Within DFT-r2SCAN, IrTa in P4/mmm, #123 is found to have an a of 2.869 Å, a c lattice constant of 3.848 Å, a ρ<sub>calc</sub> of 19.57 g/cc, a nearest-neighbor distance averaged over all atoms of 2.796 Å and a min. internuclear distance of 2.796 Å.

Cadmium on the aluminum site (Cd<sub>Al</sub>) in AlC<sub>3</sub>Mo<sub>2</sub>Nb<sub>2</sub> in P6<sub>3</sub>/mmc, #194 (Cd doping level: 16.7%) was studied in DFT-HSE06, where its electronic DOS in a window of about ±0.4 eV centered on the Fermi energy equals 0.315 states/eV per atom.

Within DFT-r2SCAN, AsBNb<sub>2</sub>(11-20) in P6<sub>3</sub>/mmc, #194 (5.0 Å slab) is found to have a specific surface energy of 2.67 J/m2.

Within TASK, P substituting for O (5-fold site) in BaO3 in Aea2 (16.7% P) (remark: doubtful) is found to have a computed largest gap near E<sub>F</sub> of 1.257 eV.

Zr3Ga5 in Cmcm was studied in HISS, where its computed bandgap energy equals 0.00 eV.

AsIn<sub>3</sub>S<sub>3</sub>(010) in Cm, #8 (6.1 Å slab) was studied in HSE03, where its valence band maximum below the vacuum level equals 6.03 eV.

Au<sub>2</sub>CsRb(010) in Amm2, #38 (12.3 Å slab) was studied in DFT-PBEsol, where its specific surface energy equals 0.33 J/m2.

Within DFT-PBEsol, the (0001) surface of Nb3C2 in R-3c (10.0 Å film) is found to have a specific surface energy of 3.52 J/m2.

Within SCAN+rVV10, NbPd<sub>6</sub>Pt<sub>2</sub> in C2/m, #12 is found to have an electronic DOS in a window of about ±0.2 eV centered on the Fermi energy of 0.839 states/eV per atom.

Germanium on the boron site (Ge<sub>B</sub>) in AlBGaN<sub>3</sub> in P2<sub>1</sub>, #4 (1/6 substitution) was studied in r2SCAN+D3(BJ), where its net spin magnetisation per cell equals 1 Bohr magnetons and its max. atomic spin moment m<sub>s</sub> equals 0.144 Bohr magnetons.

A neutral niobium-on-iridium antisite defect (Nb<sub>Ir</sub>) in IrNb<sub>2</sub>Rh in P4/mmm, #123 (32-site supercell) was studied in DFT-r2SCAN, where its electronic DOS in a window of about ±0.4 eV centered on the Fermi energy equals 0.725 states/eV per atom.

Within OFR2, iron on the titanium site (Fe<sub>Ti</sub>) in Au<sub>2</sub>Ti in I4/mmm, #139 (1/9 substitution) is found to have an electronic DOS in a window of about ±0.4 eV centered on the Fermi energy of 0.591 states/eV per atom, a spin polarization P close to the Fermi level of 16.48 %, a net spin magnetisation per cell of 6.197 Bohr magnetons and a max. atomic spin moment m<sub>s</sub> of 3.166 Bohr magnetons.

Within DFT-HSE06, the neutral antimony vacancy (V<sub>Sb</sub>) (site 1 of 2) in weberite O<sub>7</sub>Sb<sub>2</sub>Sr<sub>2</sub> (44-site supercell) is found to have an avg. 1NN radial relaxation around the defect (+ outward, − inward) of 0.209 Å and a max. displacement of host atoms of 0.257 Å.

Within DFT-r2SCAN, a neutral palladium-on-niobium antisite defect (Pd<sub>Nb</sub>) in Nb<sub>4</sub>Pd<sub>5</sub> in I4/mmm, #139 (27-site supercell) is found to have an avg. 1NN radial relaxation around the defect (+ outward, − inward) of -0.002 Å and a max. displacement of host atoms of 0.115 Å.

Germanium on the aluminum site (Ge<sub>Al</sub>) (site 3 of 3) in Al<sub>5</sub>Ir<sub>4</sub>Nb in P4/mmm, #123 (1/20 substitution) was studied in DFT (LDA), where its electronic DOS in a window of about ±0.4 eV centered on the Fermi energy equals 0.360 states/eV per atom.

AgBaGaMg in R3m, #160 was studied in DFT-r2SCAN, where its a equals 4.726 Å, its c lattice constant equals 17.63 Å, its ρ<sub>calc</sub> equals 4.956 g/cc, its nearest-neighbor distance averaged over all atoms equals 2.904 Å and its average nearest-neighbor distance around Ga (CN = 6) equals 2.840 Å.

The neutral zirconium vacancy (V<sub>Zr</sub>) in In<sub>2</sub>MnS<sub>6</sub>Zr<sub>2</sub> in C2/m, #12 (33-site supercell) was studied in HSEsol (remark: not the ground state; doubtful: the moment doesn't fit the electron count, so bands are partly filled on this k-mesh), where its computed largest gap near E<sub>F</sub> equals 0.487 eV, its computed occupied-unoccupied gap equals 0.000 eV, its net spin magnetisation per cell equals 11.25 Bohr magnetons and its max. atomic spin moment m<sub>s</sub> equals 4.296 Bohr magnetons.

Zn substituting for Al (next to 4 As) in Al3As2Sb in Pmn21 (8.33% Zn) was studied in DFT-r2SCAN, where its computed largest gap near E<sub>F</sub> equals 1.008 eV and its computed occupied-unoccupied gap equals 0.000 eV.

Within DFT-PBEsol, Au<sub>2</sub>PdZn<sub>5</sub> in C2/m, #12 is found to have an electronic DOS in a window of about ±0.4 eV centered on the Fermi energy of 0.233 states/eV per atom.

The neutral oxygen vacancy (V<sub>O</sub>) (site 3 of 3) in NiO<sub>3</sub>Si in C2/c, #15 (40-atom simulation cell, with respect to the elemental phases) was studied in DFT-PBEsol, where its formation energy equals 5.21 eV.

Within DFT-r2SCAN, MnSiSn<sub>5</sub>V<sub>2</sub> in C2, #5 (remark: doubtful) is found to have a computed bandgap energy of 0.00 eV.

Within WC, CV<sub>3</sub>Zr<sub>3</sub> in Fd-3m, #227 is found to have an electronic DOS in a window of about ±0.4 eV centered on the Fermi energy of 1.274 states/eV per atom.

A neutral nitrogen-on-arsenic antisite defect (N<sub>As</sub>) in AsB<sub>3</sub>NP in Cm, #8 (24-site supercell) was studied in DFT-r2SCAN, where its electronic DOS in a window of about ±0.4 eV centered on the Fermi energy equals 0.069 states/eV per atom.

Ge substituting for Sb in Ba2Mg4Sn3Sb in P-4m2 (1 in 4) was studied in r2SCAN+SOC (remark: doubtful: it includes the strain energy of another functional's geometry), where its substitutional energy equals 0.67 eV.